Calculated properties

Cs₃Pm₃NpS₈ in R3̄m, no. 166
functional: r²SCAN+rVV10
mean Bader charge (Cs): 0.81 e
mean Bader charge (Pm): 1.96 e
mean Bader charge (Np): 2.06 e
mean Bader charge (S): -1.29 e

La₂MgCu₄Si₃ in P4̄m2, no. 115
functional: r²SCAN
mean Bader charge (La): 1.50 e
mean Bader charge (Mg): 1.49 e
mean Bader charge (Cu): -0.63 e
mean Bader charge (Si): -0.65 e

NaCdGe in Imm2, no. 44
functional: r²SCAN
mean Bader charge (Na): 0.82 e
mean Bader charge (Cd): -0.14 e
mean Bader charge (Ge): -0.68 e

Zr5Bi3N in P63/mcm
functional: r²SCAN
mean Bader charge (Zr): 1.24 e
mean Bader charge (Bi): -1.45 e
mean Bader charge (N): -1.87 e

Pa₂ICl₈ in C2/m, no. 12
functional: r²SCAN+rVV10
mean Bader charge (Pa): 2.52 e
mean Bader charge (I): -0.51 e
mean Bader charge (Cl): -0.57 e

SrZnO₂ (strontium zinc oxide) in P3₁21, no. 152
functional: r²SCAN
mean Bader charge (Sr): 1.59 e
mean Bader charge (Zn): 1.21 e
mean Bader charge (O): -1.40 e

C₆H₆KNaO₇ in P1̄, no. 2
functional: r²SCAN+rVV10
mean Bader charge (K): 0.89 e
mean Bader charge (Na): 0.90 e
mean Bader charge (H): 0.25 e
mean Bader charge (C): 0.94 e
mean Bader charge (O): -1.27 e

Ba3Pd4Bi2Sb2 in P-3m1
functional: r²SCAN+rVV10
mean Bader charge (Ba): 1.29 e
mean Bader charge (Pd): -0.62 e
mean Bader charge (Bi): -0.03 e
mean Bader charge (Sb): -0.67 e

AgZnF6 in R-3
functional: r²SCAN
mean Bader charge (Ag): 1.80 e
mean Bader charge (Zn): 1.63 e
mean Bader charge (F): -0.57 e

AgVP₂O₇ in P2₁/c, no. 14
functional: r²SCAN+U
mean Bader charge (Ag): 0.75 e
mean Bader charge (V): 2.08 e
mean Bader charge (P): 3.88 e
mean Bader charge (O): -1.51 e

Sr₂MgAu₄Sn₃ in P4̄m2, no. 115
functional: r²SCAN
mean Bader charge (Sr): 1.44 e
mean Bader charge (Mg): 1.52 e
mean Bader charge (Au): -1.26 e
mean Bader charge (Sn): 0.22 e

LuGeTe₃ in P3̄1m, no. 162
functional: r²SCAN+rVV10
mean Bader charge (Lu): 1.79 e
mean Bader charge (Ge): 0.37 e
mean Bader charge (Te): -0.72 e

ErIrSi in Pnma, no. 62
functional: r²SCAN
mean Bader charge (Er): 1.62 e
mean Bader charge (Ir): -1.76 e
mean Bader charge (Si): 0.14 e

MnTa4S8 in P63/mmc
functional: r²SCAN
mean Bader charge (Mn): 1.28 e
mean Bader charge (Ta): 1.74 e
mean Bader charge (S): -1.03 e

Y6Fe in Pnma
functional: r²SCAN
mean Bader charge (Y): 0.56 e
mean Bader charge (Fe): -3.10 e

Ba2NbOS3 in Immm
functional: r²SCAN
mean Bader charge (Ba): 1.48 e
mean Bader charge (Nb): 2.14 e
mean Bader charge (O): -1.23 e
mean Bader charge (S): -1.29 e

Sc₂MgRu in P4/mmm, no. 123
functional: r²SCAN
mean Bader charge (Sc): 1.35 e
mean Bader charge (Mg): -0.12 e
mean Bader charge (Ru): -2.58 e

Ba3LaO4 in I4/mmm
functional: r²SCAN
mean Bader charge (Ba): 1.35 e
mean Bader charge (La): 1.86 e
mean Bader charge (O): -1.48 e

Sr₃ZnGe₂ in Pnma, no. 62
functional: r²SCAN
mean Bader charge (Sr): 1.32 e
mean Bader charge (Zn): -0.31 e
mean Bader charge (Ge): -1.82 e

TiW₃(PO₄)₆ in P1, no. 1
functional: r²SCAN+U
mean Bader charge (Ti): 2.54 e
mean Bader charge (W): 2.94 e
mean Bader charge (P): 3.92 e
mean Bader charge (O): -1.45 e

Ag3SF in C2/m
functional: r²SCAN
mean Bader charge (Ag): 0.48 e
mean Bader charge (S): -0.68 e
mean Bader charge (F): -0.77 e

AgHg2F6 in P42/mnm
functional: r²SCAN
mean Bader charge (Ag): 1.29 e
mean Bader charge (Hg): 1.36 e
mean Bader charge (F): -0.67 e

Na₆Pb₃P₄S₁₆ in R3m, no. 160
functional: r²SCAN
mean Bader charge (Na): 0.88 e
mean Bader charge (Pb): 1.12 e
mean Bader charge (P): 1.52 e
mean Bader charge (S): -0.92 e

La₇Rh₃ in P6₃mc, no. 186
functional: r²SCAN
mean Bader charge (La): 0.80 e
mean Bader charge (Rh): -1.87 e